Calculated properties

Li3Mg8Ag (C2/m), (111) surface by r2SCAN → surface energy 0.8 J/m²
LiSn₄Se₅ (I4/m, No. 87), (310) surface plane by r2SCAN+rVV10 → surface energy 0.4 J/m²
Sn₂P₂Se₆ (Pc, No. 7), (103̄) surface plane by r2SCAN+rVV10 → surface energy 0.3 J/m²
CdAlSbS (R3m, No. 160), (112̄0) surface plane by r2SCAN → surface energy 0.5 J/m²